Calculated properties

With r²SCAN, we obtain for recoil-free γ-ray resonance absorption by neptunium-237 in monoclinic K$_{4}$GdNp$_{3}$O$_{12}$ [C2/m, No. 12] an average Mössbauer isomer shift (IS) referenced to NpAl$_{2}$ of -53 mm/s.

Calculations on the 237Np Mössbauer spectrum of NpPt3 [P63/mmc] with r²SCAN yield an average Mössbauer isomer shift (IS) referenced to NpAl$_{2}$ of -21 mm/s.

Calculations on recoil-free γ-ray resonance absorption by neptunium-237 in triclinic TlNp$_{6}$O$_{18}$ [P1, No. 1] with r²SCAN yield an average Mössbauer isomer shift (IS) referenced to NpAl$_{2}$ of -52 mm/s.

With r²SCAN, we obtain for the 237Np Mössbauer spectrum of Np3ZrP4 [Cmmm] an average Mössbauer isomer shift (IS) referenced to NpAl$_{2}$ of 11 mm/s.

With r²SCAN, we obtain for the 237Np Mössbauer spectrum of La2Np2O9 [P-1] an average Mössbauer isomer shift (IS) referenced to NpAl$_{2}$ of -59 mm/s.

With r²SCAN, we obtain for recoil-free γ-ray resonance absorption by neptunium-237 in triclinic Np$_{3}$CmO$_{8}$ [P$\bar{1}$, No. 2] an average Mössbauer isomer shift (IS) referenced to NpAl$_{2}$ of -12 mm/s.